MgZn3O4 (Cm), neutral Zn vacancy (site 3 of 3), under -2.4% of biaxial strain in the (11-20) plane, 32-atom cell by r2SCAN meta-GGA (remark: doubtful: the moment doesn't fit the electron count, so bands are partly filled on this k-mesh) -> net spin magnetization integrated over the cell 1.835 μ_B, largest local magnetic moment (spin contribution) 0.379 μ_B
HfSi2 (Fddd, orthorhombic), (100) slab, 3.8 Å thick film by PET-MAD-S 1.6 (machine-learned potential) -> surface energy σ 1.9 J/m2
MgCd (Pmma), (110) surface, 8.2 Å film by r2SCAN meta-GGA -> electronic density of states near the Fermi level (within about 0.2 eV) 0.343 states/eV per atom
ScAlIn2O6 (R3, rhombohedral), substitutional Zn impurity at the Al site (Zn_Al), 1/4 substitution by r2SCAN meta-GGA -> net spin magnetization integrated over the cell 1 μ_B, largest local magnetic moment (spin contribution) 0.124 μ_B
InAlN2 (I-42d), (110) surface, 4.9 Å film by DFT-LDA -> surface energy σ 2.2 J/m2
TiWRu2 (P4/mmm, tetragonal), (110) slab, 10.4 Å thick film by PET-OMat-S (machine-learned potential) -> surface energy σ 2.4 J/m2
SrCaO2 (P-6m2), (11-20) surface, 5.1 Å film by HSE06+D3(BJ) -> calculated band gap 1.8 eV
Si3C (R3m, rhombohedral), (11-20) slab, 3.4 Å thick film by DFT (PBE) -> average nearest-neighbor distance 1.915 Å, film thickness (nucleus to nucleus) 2.735 Å, separation of the closest pair of atoms 1.772 Å
FeSi-type ZrSb, (001) slab, 8.4 Å thick film by DFT (PBEsol) -> E_vac − E_F 4.0 eV
GaAl2As3 (I-4m2), (100) surface, 4.1 Å film by HSE06@PBE -> CBM depth below vacuum 3.4 eV
RhCo (P-6m2, hexagonal) by DFT (PBE) -> net spin moment 1.2 Bohr magnetons per atom
Al2AsSb (P-4m2), neutral Al-on-As antisite, 32-atom cell by DFT (PBEsol) -> mean radial shift ⟨Δr⟩ of the defect's first neighbours (negative if inward) 0.080 Å, maximum host-atom displacement 0.228 Å